PBEsol predicts that monoclinic Fe2Ta2TiV (space group C2/m) has a transverse speed of sound in a polycrystal of 2.772 km/s and an elastic Debye temperature of 385.4 K.